H-terminated Si(100)-(2×1) (one H per dimer atom), one impact of a neutral 15 eV Ar atom, along the surface normal, aimed 0.1 Å off the midpoint of the widest opening between the top atoms, line of flight 1.91 Å from Si 1.2 Å down and 0.15 Å from Si 2.5 Å down from the top, substrate at 0 K; PBEsol molecular dynamics (remark: not checked against measurements; one trajectory, not a mean); number of the slab's bonds left broken between the atoms that remain, after relaxing 2; number of new bonds in the slab between the atoms that remain, after relaxing 2
monoclinic HfO2 (space group P21/c), Y on Hf's site next to interstitial H, net spin 1 μB at charge -1 and 0 μB at charge -2, in a metastable form at charge -1; DD-r²SCAN (remark: one charge is never the lowest (negative U); the pair isn't bound at some charges); mass-weighted lattice relaxation ΔQ between the -1 and -2 charge states 4.01 amu^½ Å; maximum displacement of any atom between the q = -1 and q = -2 geometries 0.48 Å
gaseous BCl(OH)2, name: chlorodihydroxyborane; G0W0@ωB97X-D3(BJ)//ωB97X-D3(BJ); BE of occupied level 7 (levels counted from the highest, degeneracies grouped) 18.0 eV
a-Al$_{2}$O$_{3}$ with OH coverage of 7.2 nm⁻², surface Al atom (bonded to 5 O, and to O of the adsorbate; 2.0 Å below the adsorbate-free surface's top heavy atom) beside intact adsorbed Ti(OiPr)4, adsorption density 0.45 nm⁻²; r²SCAN ΔSCF on r²SCAN+rVV10 geometries (remark: its lab check passed, but had no case like this; one small patch, and a learned potential made the glass; the surface is metastable, as it has a lower form; its calibration, in a metal, may not carry over; a bond of the surface opens); E$_{B}$(Al 2p3/2) (adsorbate-free surface E$_{vac}$ = 0, calibrated to one experimental line) 79.81 eV
an O vacancy with added N near the interface of orthorhombic Hf0.5Zr0.5O2(100) on amorphous Al2O3, 0.7 Å into the amorphous Al2O3 from interface 1; HISS (remark: one site in one model; a lower structure may be missing; the passivant doesn't stay bonded at the defect; not checked against measurements); binding energy (positive if bound) relative to a free N atom (Fermi level at the VBM of orthorhombic Hf0.5Zr0.5O2) 7.23 eV
SiO2 on 3C-SiC(001), O atom (bonded to 1 H at 0.96 Å and 1 Si at 1.61 Å with an angle of 120°; 3.5 Å into the amorphous SiO2 from the interface) in a stack; HSE06 ΔSCF (remark: atoms' shifts narrowly missed their lab check; one small model of the interface); O 1s binding energy shift relative to the average inside the amorphous SiO$_{2}$ 0.22 eV
α-quartz SiO$_{2}$ (space group No. 154), pair made of a magnesium-for-silicon substitution and a magnesium-for-silicon substitution (MgSi–MgSi), charge -1, spin 1/2, about C1 symmetry, nucleus: Si with 4 O at 1.60 to 1.70 Å, 2.63 Å from the atom with the most spin; PBEsol on HSE06 geometries (remark: the isotropic part lacks core polarization); Si-29 contact hyperfine constant 9.64 MHz; ²⁹Si dipolar hyperfine coupling T (A∥ = a$_{iso}$ + 2T) -0.68 MHz
one Sc atom filling a single Ti vacancy 1.8 Å beneath the Si-terminated (111) facet of TiSi$_{2}$ (C54), a < b < c setting; BEEF-vdW on rescaled rev-vdW-DF2 geometries (remark: the same calculation in rev-vdW-DF2 missed its lab check on pure metals; the clean surface is partly reconstructed); E$_{sub}$ (Sc replacing Ti, solid Sc and Ti as references) 0.04 eV; energy change on moving the impurity to this site from an equivalent site 4.7 Å below the surface -0.69 eV
Al8SbAs7 (space group F-43m), Sc on Al's site, an ordered alloy, on the 16e site with 4 As neighbours at a mean 2.48 Å, with the pure elements as reservoirs; rev-vdW-DF2 with HSE06 band edges (remark: not checked against measurements); defect formation energy with E$_{F}$ halfway between the VBM and CBM -0.34 eV; thermodynamically stable charge state at E$_{F}$ = E$_{VBM}$ + E$_{g}$/2 0.00 e
Pt (space group No. 225), He in an interstitial site at the intrinsic (111) stacking fault; PBEsol on r²SCAN geometries (remark: not checked against measurements); ΔE$_{seg}$, most favourable site in the fault, negative values favouring segregation -0.669 eV
amorphous phase of InGaZnO$_{4}$ (3 K/ps quench), O atom (bonded to 1 In and 2 Ga; 3.18 Å from the defect) at an O vacancy (charge 0; the missing O was bonded to 2 In and 1 Ga; nearest metals In at 1.4 Å, In at 2.3 Å, Ga at 2.4 Å, In at 3.1 Å and Zn at 3.2 Å); r2SCAN (remark: not checked against measurements; a learned potential made the glass; with the core hole its sign may differ); initial-state O 1s core-level binding energy shift relative to the O average in the defect-free film 0.03 eV; O 1s binding energy shift in the initial-state approximation, relative to the same atom without the defect -0.25 eV
Mn at the (21-31) twin boundary in hcp Ru, substituting for Ru, 1.07 solute atoms per nm²; r2SCAN; smallest distance between an manganese atom and any ruthenium atom 2.37 Å; Bader partial charge on the Mn solute 0.67 e; additional expansion perpendicular to the boundary plane vs. the clean boundary -0.01 Å; magnetic moment at the Mn solute site 3.11 Bohr magnetons